Calculated properties

Calculations on Ti on Si's site in Si2ON2 (space group Cmc21) with r²SCAN with HSE06 band edges (remark: less sure for a partly filled d or f shell; an unsure finite-size correction; a charge may not be stable; the host's gap may be too narrow; this method missed its lab check) yield a (−3/−2) defect level above the top of the valence band of 6.25 eV and a (−3/−2) defect level below the bottom of the conduction band of 0.37 eV.

Calculations on a tantalum dopant on a hafnium site in m-hafnium(IV) oxide with r²SCAN with HSE06 band edges (remark: spin-orbit coupling matters here, and is left out; less sure for a partly filled d or f shell; the host's gap may be too narrow; this method missed its lab check) yield a (0/+1) defect level above the top of the valence band of 4.48 eV, a (0/+1) defect level below the bottom of the conduction band of 1.21 eV, a (−1/0) defect level above the top of the valence band of 4.96 eV and a (−1/0) defect level below the bottom of the conduction band of 0.72 eV.

Calculations on a palladium dopant on a silicon site in alpha-quartz silicon(IV) oxide (space group P3221) (minimum-energy configuration at every charge state) with r2SCAN meta-GGA (remark: the spin is unsure; not checked against measurements) yield a (−1/0) defect level above the top of the valence band of 2.31 eV, a rate of change with pressure of ET − EV for the (0/-1) level of 65 meV/GPa and a pressure coefficient of the energy separation from the (0/-1) level up to the CBM of 28 meV/GPa.

Calculations on in-layer S_int in 2H-MoS2 (free-standing monolayer, εxx = εyy = −2%) with r²SCAN+rVV10 + spin-orbit coupling (remark: the same atoms are lower as another defect; such values missed their lab check) yield a (−1/0) defect level above the top of the valence band of 1.70 eV, a (−1/0) defect level below the bottom of the conduction band of 0.22 eV and an ε(0/-1) − E_vac of -4.33 eV.

With HSE06 hybrid DFT, we obtain for a defect pair of nitrogen at an interstitial site and hydrogen at an interstitial site in 4H-carborundum (space group P63mc) (net magnetization 1 μB (q = +1), 0 μB (q = 0)) a (0/+1) defect level above the top of the valence band of 0.62 eV and a (0/+1) defect level below the bottom of the conduction band of 2.52 eV.

Calculations on Cu on Y's site in cubic Y2O3 (space group Ia-3) (on the 8a site with 6 O neighbours at a mean 2.28 Å) with HSE06 hybrid DFT (remark: less sure for a partly filled d or f shell; the host's gap may be too narrow; this method missed its lab check) yield a (−1/0) defect level above the top of the valence band of 1.56 eV, a (−1/0) defect level below the bottom of the conduction band of 4.10 eV, a (−2/−1) defect level above the top of the valence band of 3.35 eV and a (−2/−1) defect level below the bottom of the conduction band of 2.31 eV.

With r²SCAN with HSE06 band edges, we obtain for interstitial Mo in tetragonal PbTiO3 (space group P4mm) (remark: a lower state may be missing; less sure for a partly filled d or f shell; an unsure finite-size correction; the host's gap is unsure) a (+5/+6) defect level above the top of the valence band of 0.77 eV, a (+5/+6) defect level below the bottom of the conduction band of 2.29 eV, a (+4/+5) defect level above the top of the valence band of 1.08 eV, a (+4/+5) defect level below the bottom of the conduction band of 1.98 eV, a (+2/+4) defect level above the top of the valence band of 1.67 eV and a (+2/+4) defect level below the bottom of the conduction band of 1.38 eV.

Calculations on interstitial Ti inside the layer in free-standing monolayer 2H-MoSe2 with rev-vdW-DF2 (remark: the same atoms are lower as another defect; such values missed their lab check) yield a (0/+1) defect level above the top of the valence band of -0.01 eV, a (0/+1) defect level below the bottom of the conduction band of 1.50 eV, an ε(+1/0) − E_vac of -5.54 eV, a (−1/0) defect level above the top of the valence band of 1.56 eV, a (−1/0) defect level below the bottom of the conduction band of -0.06 eV and an ε(0/-1) − E_vac of -3.98 eV.